Simulation summary

clean TiN (100) facet, dicobalt hexacarbonyl tert-butylacetylene adsorbed on a full inhibitor layer of butanethiol (bound by BuSH → C4H9S* + ½ H2; 5.6 per nm²), less one molecule per cell,, 1.78 nm² supercell; r²SCAN+rVV10 (remark: its electronic state is in doubt; the reference layer relaxed to a lower form); closest O···H contact, O of the molecule to H of an inhibitor: 2.48 Å; elevation of the precursor's Co above the highest non-hydrogen atom of the undisturbed layer: 2.2 Å; Q_Bader(adsorbate): -0.03 e
clean ruthenium (0001) surface, RuO4 adsorbed on a full inhibitor layer of octylphosphonic acid (bound by OctPO3H2 → PC8H18O3* + ½ H2; 5.7 per nm²), less one molecule per cell,, 1.57 nm² supercell; r²SCAN+rVV10 (remark: the adsorbed precursor is ionized, so this holds only at about one per cell; the reference layer relaxed to a lower form); closest O···H contact, O of the molecule to H of an inhibitor: 2.30 Å; elevation of the precursor's Ru above the highest non-hydrogen atom of the undisturbed layer: -2.1 Å; Q_Bader(adsorbate): -0.54 e
bare Mo(110), Mo(CO)6 adsorbed on a full inhibitor layer of (dimethylamino)dimethyl(octyl)silane (bound by SiMe2(nOct)(NMe2) → SiC12H28N* + ½ H2; 2.6 per nm²), 1.54 nm² cell; r²SCAN+rVV10; closest O···H contact, O of the molecule to H of an inhibitor: 2.51 Å; elevation of the precursor's Mo above the highest non-hydrogen atom of the undisturbed layer: 0.5 Å; Q_Bader(adsorbate): -0.12 e
clean tungsten (110) surface, tricarbonyl(cycloheptatriene)molybdenum adsorbed on a full inhibitor layer of ethanol (bound by EtOH → C2H5O* + ½ H2; 6.7 per nm²), less one molecule per cell,, 1.48 nm² supercell; r²SCAN+rVV10 (remark: it binds more strongly between the inhibitors; the reference layer relaxed to a lower form); closest O···H contact, O of the molecule to H of an inhibitor: 2.53 Å; elevation of the precursor's Mo above the highest non-hydrogen atom of the undisturbed layer: 3.2 Å; Q_Bader(adsorbate): -0.30 e